Computed values

Ag6RbCsTe4 in C2/m; DFT-HSE06; lattice constant a 18.04 Å; lattice constant b 6.155 Å; lattice constant c 10.66 Å; density 4.781 g/cm³; mean distance to the nearest neighbour 2.873 Å; β of the conventional cell 126.1 °
BaYMn4P4 in P4/mmm, at 3 GPa; DFT-PBEsol; density of states within about 0.2 eV of the Fermi level 0.758 states/eV per atom; spin polarisation near the Fermi level -28.73 %; largest spin moment on one atom 1.270 μB